DFT results

Calculations on B2 RuTa (Pm-3m) with TPSS yield a formation energy per atom of -0.27 eV per atom.